Calculated properties

Ag3AlGa2O6 [C2/m] by r²SCAN → effective mass of electrons 0.40 m0
scandium lead tin oxide (Sc<sub>2</sub>PbSnO<sub>6</sub>) [#146] by LAK → effective mass of electrons 0.77 m0
Al<sub>2</sub>CS [#122] by LDA → effective mass of electrons 0.32 m0
K-Sr-Mg-Bi compound K<sub>2</sub>SrMgBi<sub>2</sub> [#115] by r²SCAN → effective mass of electrons 0.12 m0
calcium scandium gallium telluride (Ca<sub>2</sub>Sc<sub>3</sub>GaTe<sub>8</sub>) [#6] by GGA-PBEsol → effective mass of electrons 0.55 m0
Ga4Al2As5Sb [P3m1] by r²SCAN → effective mass of electrons 0.15 m0
silver antimonide (Ag<sub>3</sub>Sb<sub>11</sub>) [#8] by r²SCAN → effective mass of electrons 0.30 m0
B<sub>4</sub>PAsSb<sub>2</sub> [#160] by LDA → effective mass of electrons 0.32 m0
CsKMnF2Cl4 [I-4m2] by rMS-RPBEl → effective mass of electrons 2.14 m0
RbHBrI [#6] by LDA → effective mass of electrons 0.37 m0
ordered Sn<sub>0.25</sub>Ge<sub>0.5</sub>Si<sub>0.25</sub>O<sub>2</sub> [#71] by r²SCAN → effective mass of electrons 0.28 m0
barium lead zirconium oxide (BaPbZr<sub>2</sub>O<sub>6</sub>) [#44] by r²SCAN → effective mass of electrons 0.61 m0
indium gallium phosphide (In<sub>2</sub>GaP<sub>3</sub>) [#36] by GGA-PBEsol → effective mass of electrons 0.07 m0
lutetium indium gallium nitride (LuIn<sub>2</sub>GaN<sub>4</sub>) [#156] by r²SCAN → effective mass of electrons 0.14 m0
CsNaZnS2 [I-4m2] by HSE → effective mass of electrons 0.27 m0
cadmium zinc sulfide (CdZn<sub>2</sub>S<sub>3</sub>) [#156], +2.4% equibiaxial strain in (11-20), other strain components zero by GLLB-SC → effective mass of electrons 0.18 m0